DFT results

## orthorhombic dibarium pyrophosphate, 300 K
r²SCAN results
frequency below which heat is carried in 100 nm grains (50%): 49 cm-1
frequency below which heat is carried in 100 nm grains (90%): 157 cm-1

## Y₂TeO₆ [P2₁2₁2₁], 600 K
r²SCAN results
frequency below which heat is carried in 100 nm grains (50%): 63 cm-1
frequency below which heat is carried in 100 nm grains (90%): 160 cm-1

## Ba₃Sc₂O₅Se [P4/mmm], 300 K
r²SCAN results
frequency below which heat is carried in 100 nm grains (50%): 101 cm-1
frequency below which heat is carried in 100 nm grains (90%): 344 cm-1

## Cu₂HgSnTe₃Se [Cm], 300 K
r2SCAN+rVV10 results
frequency below which heat is carried in 100 nm grains (50%): 40 cm-1
frequency below which heat is carried in 100 nm grains (90%): 83 cm-1